Q: What does LAK on r2SCAN geometries give for an O atom (bonded to 1 In, 2 Ga and 1 Zn; 2.73 Å from the defect) at an O vacancy (charge 0; the missing O was bonded to 2 In, 1 Ga and 1 Zn; nearest metals Zn at 1.8 Å, In at 1.9 Å, In at 2.7 Å, Ga at 3.3 Å and Ga at 3.5 Å) in a-InGaZnO₄ (cooling rate 270 K/ps) (remark: such values missed their lab check; a learned potential made the glass; includes a lasting rearrangement of the glass)?
A: The electric quadrupole coupling constant C_Q of the O-17 nucleus is 2.44 MHz.

Task: estimate the PBE0-D3(BJ)/SMD//B3LYP-D4 with no outer waters result for the aqueous conversion of [Ta(C4H2O4)(OH)3(H2O)] (octahedral, singlet, ligand bound by 2 carboxyl O) to [Ta(C4H2O4)(OH)3(H2O)2] (octahedral, singlet, ligand bound by 1 carboxyl O) (balanced by liquid water; ligand, in any protonation state: maleate) (remark: not checked against measurements).
Answer: change in standard Gibbs free energy at 25 °C 16.9 kJ mol⁻¹

Q: What does LAK on r2SCAN geometries give for a Ga atom (bonded to 5 O at 1.90 to 1.99 Å) in amorphous InGaZnO_x (In/Ga/Zn molar ratio 2/1/1) (defect-free, quenched sample 2) (remark: such values missed their lab check; a learned potential made the glass)?
A: The nuclear quadrupole coupling constant C_Q of ⁷¹Ga is 11.3 MHz.

Q: What does r2SCAN+rVV10 give for Be/Ti co-substituted wurtzite GaN with cation-site fractions of 16.7% Be and 16.7% Ti (stress-free, one quasi-random Ga32Be8Ti8N48 cell) (remark: this method missed its lab check)?
A: The high-frequency dielectric constant perpendicular to the c axis is 5.95 and the electronic dielectric constant along [0001] is 6.22.

Task: estimate the LDA on PBEsol geometries result for randomly distributed substitutional Al on Cu sites in Al1 Cu1 (#12) (12.0 per 100 lattice sites, or 24% of the Cu sites).
Answer: density of states at the Fermi level 0.30 states/(eV atom)

Q: What does harmonic transition-state theory on r2SCAN+rVV10//rev-vdW-DF2 give for the reaction Mo((CH3)3CN)Cl* → Mo((CH3)3CN)* + Cl* on Mo(110) (remark: the same calculation in rev-vdW-DF2 missed its lab check on barriers; a bond is so stretched that an adsorbate may be little more than its pieces; a ligand is bound by another atom than usual)?
A: The log10 of the reverse reaction rate per site in s⁻¹ at unit coverages and 300 °C is 7.7.

Q: What does transition-state theory on r2SCAN+rVV10 give for the reaction [C2H2N3]* + Hf(NMe2)4 → NMe2* + [C2H2N3]Hf(NMe2)3* (Hf(NMe2)4 = tetrakis(dimethylamido)hafnium) at a full inhibitor layer of 1,2,4-triazole (bound by triazole + OH* → C2H2N3* + H2O; 4.2 per nm²) on amorphous HfO2 with 6.7 OH per nm² (1.19 nm² cell, gas at 10 Pa) (remark: not checked against measurements; an unconfirmed saddle; one patch of a glass that a learned potential made; the product can fall back, so it assumes a further step that takes 1 s; with estimated vibrations)?
A: The lg(r_net / s⁻¹) per site, competing pathways excluded, T = 150 °C is -9.8, the lg(r_net / s⁻¹) per site, competing pathways excluded, T = 250 °C is -11.9 and the lg(r_net / s⁻¹) per site, competing pathways excluded, T = 350 °C is -13.3.

Task: estimate the r²SCAN result for the H interstitial at the coincidence-lattice interface between NiAl(110) and Ru(0001) (one solute atom per 0.93 nm², matched at 8:15 surface cells, rotated by 30°, Ru strained by -0.2% and -2.2%) (remark: this method missed its lab check; an idealized interface, with no sites tried inside the Ru; the conductor would break within itself first).
Answer: Rice-Wang embrittlement energy per solute atom, signed negative for embrittlers and positive for cohesion enhancers, solute ending up on the NiAl fracture surface -0.58 eV and areal change in work of separation caused by the solute (negative if embrittling), solute on the NiAl fracture surface -0.10 J/m2

Q: What does HSE06 + transition-state theory with r2SCAN prefactors give for interstitial H in non-crystalline In-Zn oxide of metal ratio In:Zn = 5:1 (174-atom sample no. 4) (remark: a learned potential made the glass; the activation energy is too high, to judge by measurements)?
A: The log10 D (cm²/s) at 100 °C, q = +1 is -19.2, the log10 D (cm²/s) at 200 °C, q = +1 is -15.6, the log10 D (cm²/s) at 300 °C, q = +1 is -13.2 and the log10 D (cm²/s) at 400 °C, q = +1 is -11.4.

Task: estimate the r²SCAN result for Nb-doped In₂O₃ (Ia-3, 6.25% of In sites substituted, 1.9×10²¹ cm⁻³) (periodic array of neutral dopants, site beside 6 O, at the undoped r2SCAN lattice, site symmetry 2, no spin-orbit coupling) (remark: not checked against measurements; another form is close in energy, and other methods may prefer it).
Answer: E_F − E_CBM of the pure host at equal electron concentration with a homogeneous compensating background charge 1.702 eV

Q: What does r²SCAN give for an O atom (bonded to 2 In and 1 Zn; 2.46 Å from the defect) at an O vacancy holding two H (charge +2; as one H on metal and a hydroxyl; the missing O was bonded to 1 In and 3 Zn; nearest metals Zn at 1.7 Å, Zn at 2.2 Å, Zn at 2.2 Å, In at 2.5 Å and Zn at 3.0 Å) in amorphous InGaZnO_x (In/Ga/Zn molar ratio 2/1/3) (remark: such values missed their lab check; a learned potential made the glass)?
A: The electric quadrupole coupling constant C_Q of the O-17 nucleus is 5.47 MHz and the quadrupolar asymmetry is 0.64.

Task: estimate the r²SCAN result for interstitial hydrogen diffusion in HfZrO₄ (HZO) (#7) (an ordered alloy, path: the lowest for long-range travel within one plane, charge +1) (remark: a rival form or path lies close; not checked against measurements).
Answer: lowest eigenvalue of the saddle-point elastic dipole tensor relative to the orientation-averaged ground state (positive for lattice expansion) -4.6 eV, middle eigenvalue of ΔP = P_saddle − ⟨P_ground state⟩, with ⟨ ⟩ the average over orientations (positive for lattice expansion) -0.6 eV and ΔP_max, largest principal elastic dipole of the transition state after subtracting the orientation-averaged ground-state dipole (positive for dilatation of the crystal) 7.6 eV

Task: estimate the r2SCAN+rVV10 result for Y in place of Hf at the 180° domain wall on (100) in polar orthorhombic (Pca21) HfO2 (with the tetragonal pattern kept and the polar layers in register, charge -1, defect at (0, 0, 0) of the non-polar parent's cell, one defect per 51 Å² of wall) (remark: not checked against measurements; the fixed cell favours places midway through a step; uncorrected for its images' field, which can attract the wall).
Answer: E_b to the domain wall (positive if attractive) 0.078 eV

Q: What does B3LYP-D4/C-PCM give for the first transition state in the aqueous cleavage of the Si-N bond of Si(OH)3-N(SiH3)2 (a cluster model of silicon nitride) by HF (3 further explicit waters, etchant at 1 mol/L, associative path; at this point: Si-F forms and 2 H transfers)?
A: The distance between the central Si and the leaving N is 1.740 angstrom, the magnitude of the imaginary frequency ν‡ is 115 1/cm, the length of the forming Si–F bond is 2.057 angstrom and the ∠(incoming group···central atom–leaving group) is 85 deg.

Q: What does r2SCAN (VASP) give for interstitial F at the intrinsic stacking fault on (111) in Ag (Fm-3m)?
A: The net atomic charge of F from Bader analysis, lowest-energy site in the fault is -0.8 e, the d_min(F–Ag) at the minimum-energy site in the fault is 2.329 angstrom, the Bader charge on F in the bulk-like region far from the fault is -0.8 e, the d_min(F–Ag) far from the fault is 2.321 angstrom and the defect relaxation volume away from the fault, in the bulk-like region is 18.0 Å³.

Q: What does HSE06 ΔSCF on r2SCAN+rVV10 geometries give for a Mo atom (in Cl2HMoO2; bonded to 2 O, H and 2 Cl, and to Si of the surface) of reacted MoO2Cl2 (split into Cl2MoO (on H and Si) and O (on Si)) on Si(111) slab with every first-layer Si singly terminated by H (coverage 0.87 per nm²) (remark: not checked against measurements; other products may be lower; less sure, as electrons probably drifted into a level that the hole pulls down; less sure for a transition metal in a compound)?
A: The ΔBE(Mo 3d5/2) vs. Mo bonded to 2 O and 2 Cl in MoO₂Cl₂(g) is -5.18 eV.

Task: estimate the r2SCAN-D4//ωB97X-D3(BJ) result for the gas-phase formation of CuI and HCl from CuCl and HI by protonolysis (remark: the same calculation in ωB97M-V missed its lab check on transition metals' reaction enthalpies).
Answer: ΔH of reaction at 298 K -41.5 kJ mol⁻¹

Q: What does transition-state theory on optB88-vdW//r2SCAN+rVV10 give for the reaction C6H9* + H2 → hexyne + H* at a full inhibitor layer of 3-hexyne (bound by hexyne → C6H9* + ½ H2; 2.7 per nm²) on bare Cu(111) surface (1.48 nm² cell, gas at 10 Pa) (remark: r2SCAN+rVV10 missed its lab check on layers' densities and losses)?
A: The Arrhenius activation energy for product desorption into the gas phase at 250 °C is 1.25 eV and the log10 of the desorption rate constant of the gaseous product in s⁻¹ at 250 °C is 7.0.

Task: estimate the r2SCAN+rVV10 result for Cl-adsorbed Pt(111) (θ = 11.2 Cl/nm², initially adsorbate-free surface) (0.80 nm² cell) (remark: a rebuilt layer, which a real surface needn't reach; r2SCAN+rVV10's magnetism here may be an artefact).
Answer: mean QTAIM (Bader) atomic charge of added Cl bonded to 2 Pt -0.25 e and average Cl–Pt distance for added Cl with 2 bonded Pt neighbours 2.352 angstrom

Task: estimate the scalar-relativistic r2SCAN result for an isolated pair of neutral Pd and Sn atoms (lowest electronic state found, relative to the separate atoms) (remark: not checked against measurements).
Answer: interaction energy ΔE_int at 0.8 Å 636.2 eV, interaction energy ΔE_int at 0.9 Å 399.2 eV, interaction energy ΔE_int at 1 Å 256.8 eV, interaction energy ΔE_int at 1.1 Å 167.0 eV, interaction energy ΔE_int at 1.2 Å 108.1 eV and interaction energy ΔE_int at 1.3 Å 69.03 eV

Q: What does HSE06 on r2SCAN geometries give for an In atom (with a share of the trapped electrons; neighbours O at 2.14, 2.14, 2.16 and 2.45 Å; nearest metal In at 2.88 Å; 3.1 Å from the defect) at interstitial H (charge -1; as a hydroxyl; nearest metals In at 2.4 Å, In at 2.5 Å, In at 2.6 Å, In at 2.8 Å and In at 3.1 Å) in amorphous In2O3 (remark: such values missed their lab check, which had only other elements; a learned potential made the glass; the structure isn't a minimum in HSE06; metals trap two of the electrons, and in HSE06 such forms are almost never as stable as charge +1; includes a lasting rearrangement of the glass)?
A: The ¹¹⁵In quadrupolar coupling constant C_Q is 232 MHz and the quadrupolar asymmetry is 0.71.

Task: estimate the PBEsol result for Pca2₁ HfO₂ with 6.25% Gd on cation sites, compensated by vacancies on 1.56% of O sites ((111) film at +1% biaxial strain, one quasi-random Hf30Gd2O63 cell) (remark: not checked against measurements).
Answer: mean static dielectric constant at fixed strain 23.8, through-thickness static dielectric constant at fixed strain 22.8, mean optical dielectric constant 5.08, static dielectric tensor component ε_11 at fixed strain, with 1 along the long axis a 20.7, static relative permittivity ε_r along the b axis at constant strain 25.7 and ε_33^S (static, polar axis c) 25.0

Q: What does r2SCAN+rVV10 give for a free-standing (01-11) film of 6 cation layers cut from hexagonal (P-3m1) La2O3 (indexed on a 3.9 × 3.9 × 6.1 Å cell, 2×1 cell, with 5 HF taken up on each face per 55 Å² cell) (remark: not checked against measurements)?
A: The average bond length in cation layer 1 from the surface (averaged over both surfaces) is 2.481 angstrom, the average bond length in cation layer 2 from the surface (averaged over both surfaces) is 2.445 angstrom and the average bond length in cation layer 3 from the surface (averaged over both surfaces) is 2.461 angstrom.

Task: estimate the transition-state theory on rev-vdW-DF2//r2SCAN+rVV10 (no better than guessing on published processes) result for the initial uptake of MoCl5 after the inhibitor butylphosphonic acid (100 Pa; a layer with a one-molecule gap in each cell wherever it stays) on clean (111) surface of copper in comparison with amorphous SiO₂ bearing 4.1 OH per square nanometer (precursor at 10 Pa) (remark: this method missed its lab check on sticking probabilities; first steps on ideal surfaces, not a film's selectivity; one patch of a glass that a learned potential made; the slab has a lower form; this approach missed its lab check on selectivity; uptake on Cu(111) is rough).
Answer: log10[uptake rate on Cu(111) / uptake rate on SiO₂] at 550 °C 0.1

Q: What does r2SCAN-D4//ωB97X-D3(BJ) give for gaseous Si2H5(NiPr2) (name: (diisopropylamino)disilane) (remark: this method's mean absolute error is over its lab check's limit)?
A: The IP_vert is 7.46 eV.

Task: estimate the ωB97X-D3(BJ) result for the gas-phase reaction HfCpCl3 + SiH(OSiH3)3 → HfHCpCl2 + SiCl(OSiH3)3 (second reactant: a molecular model of a hydride; surface modeled: silica).
Answer: Hf–Cl bond distance (reacting bond, first reactant) 2.35 angstrom, Mayer's bond order for the reacting hafnium-chlorine bond in the first-listed reactant 1.10, q(Hf) (Hirshfeld, reactant 1) 0.56 e, length of the reacting Si–H bond in the second reactant 1.47 angstrom, Si–H Mayer bond order in the second reactant (reacting bond) 0.97 and Hirshfeld atomic charge of Si at the reaction center in reactant 2 0.56 e

Q: What does r²SCAN give for Si-doped In₂O₃ (Ia-3, 6.25% of In sites substituted, 1.9×10²¹ cm⁻³) (periodic array of neutral dopants, site beside 6 O, at the undoped r2SCAN lattice, site symmetry -3, no spin-orbit coupling) (remark: not checked against measurements; another form is close in energy, and other methods may prefer it)?
A: The number of free electrons donated by each dopant atom is 1.

Task: estimate the HSE06 result for wurtzite GaN with O on 12.5% of the anion sites and compensating vacancies on 4.17% of the cation sites (stress-free, Ga46N42O6 cell) (remark: this method missed its lab check).
Answer: calculated E_gap (counting any defect levels) 2.62 eV

Q: What does rev-vdW-DF2 give for an adlayer of atomic F on Si-terminated CoSi2(111) (1.12 nm² cell) (remark: not checked against measurements; the surface itself rearranges)?
A: The average formation energy per adsorbate at a coverage of 13.5 nm⁻², relative to gas-phase F₂ is -3.77 eV.

Task: estimate the r2SCAN+rVV10 result for vacancy-compensated Gd-doped ZrO₂ (monoclinic, P21/c) with 6.25% Gd on cation sites and 1.56% vacancies on O sites (clamped to the polar phase's (001) plane at 0% biaxial strain, in its own lowest orientation, one quasi-random Zr30Gd2O63 cell).
Answer: average effective coordination number of Gd 6.8, mean bond length of gadolinium atoms 2.294 angstrom, average effective coordination number of Zr 6.6, mean bond length of zirconium atoms 2.137 angstrom, average effective coordination number of O 3.4 and mean bond length of oxygen atoms 2.143 angstrom

Q: What does r2SCAN+rVV10//rev-vdW-DF2 give for the reaction between adsorbed NH₃ and one chlorine adatom giving surface-bound NH₂ and HCl on the Si-terminated (011) face of MnP-structured RhSi (axes chosen so that b < a < c) (remark: the same calculation in rev-vdW-DF2 missed its lab check; a lower minimum lies just before the saddle)?
A: The activation barrier with respect to the separately adsorbed reactants is 1.42 eV.

Q: What does LAK on r2SCAN geometries give for the 16 Ga atoms in amorphous InGaZnO_x (In/Ga/Zn molar ratio 4/2/3) (defect-free, quenched sample 5) (remark: such values missed their lab check; a learned potential made the glass)?
A: The ⁷¹Ga C_Q magnitude averaged over all sites is 14.5 MHz, the mean absolute ⁷¹Ga quadrupolar coupling constant C_Q over the 13 sites coordinated by 4 O atoms is 15.8 MHz and the mean absolute ⁷¹Ga quadrupolar coupling constant C_Q over the 3 sites coordinated by 5 O atoms is 9.10 MHz.